Rh (Fm-3m, no. 225), random substitution of rhodium by molybdenum, 5.8 per 100 lattice sites / GGA-PBEsol / shortest distance from Mo to the nearest Mo: 2.78 Å / shortest distance from Mo to the nearest Rh: 2.58 Å / shortest distance from Rh to the nearest Rh: 2.62 Å